First-principles data

Formula  Space group  Case  Method  Remark  Base-10 logarithm of the number of vacancies per host atom needed to bind half of the nitrogen atoms at 100 °C  Base-10 logarithm of the number of vacancies per host atom needed to bind half of the nitrogen atoms at 400 °C  Base-10 logarithm of the number of vacancies per host atom needed to bind half of the nitrogen atoms at 800 °C
TaSi2  P6222  N trapped at a vacancy of Ta  PBEsol on rescaled r2SCAN geometries  not checked against measurements  -14.4  -8.3  -5.4